Computed values

Mg_6 cluster on the clean α-Al2O3(0001) surface, unreacted with the surface by HSE06+D3(BJ)//r2SCAN+rVV10 (remark: the same calculation in r2SCAN+rVV10 missed its lab check; the flat form isn't level) -> energy of the heaped or upright form less the flat-lying form 0.48 eV
W_2 cluster on 1L-MoS2, unreacted with the surface by HSE06+D3(BJ)//r2SCAN+rVV10 (remark: the same calculation in r2SCAN+rVV10 missed its lab check; rests on an intact structure that is metastable against reacting with the surface) -> energy of the heaped or upright form less the flat-lying form 0.81 eV
a 3-atom Al cluster on θ-TaN(0001), with a full layer of NH in the places of the next N, unreacted with the surface by RPBE (remark: the same calculation in r2SCAN+rVV10 missed its lab check; an idealized termination) -> energy of the heaped or upright form less the flat-lying form -0.49 eV
Ir_4 supported on β-Si3N4 (10-10) with 4.5 NH2 per nm² and 4.5 NH per nm², unreacted with the surface by rev-vdW-DF2 (remark: the same calculation in r2SCAN+rVV10 missed its lab check; may include a change of the surface itself; an atom lies within the surface; a lower flat form between the capping groups may have been missed; rests on an intact structure that is metastable against reacting with the surface) -> energy of the heaped or upright form less the flat-lying form -0.39 eV
4-atom Ni cluster on TiN(111) capped by 1 ML NH occupying the N sites of the following layer, unreacted with the surface by RPBE (remark: the same calculation in r2SCAN+rVV10 missed its lab check; an idealized termination) -> energy of the heaped or upright form less the flat-lying form 0.53 eV
a 2-atom Ru cluster on α-cristobalite SiO2(101) with 4.9 single silanols per nm², unreacted with the surface by HSE06+D3(BJ)//r2SCAN+rVV10 (remark: the same calculation in r2SCAN+rVV10 missed its lab check; rests on an intact structure that is metastable against reacting with the surface; the flat form isn't level) -> energy of the heaped or upright form less the flat-lying form -0.03 eV
4-atom tungsten nucleus on the clean ZrN(100) surface, unreacted with the surface by r2SCAN+rVV10 (remark: this method missed its lab check) -> energy of the heaped or upright form less the flat-lying form 2.08 eV
a 2-atom Al cluster on monolayer h-BN, unreacted with the surface by DFT-PBEsol (remark: the same calculation in r2SCAN+rVV10 missed its lab check) -> energy of the heaped or upright form less the flat-lying form 0.26 eV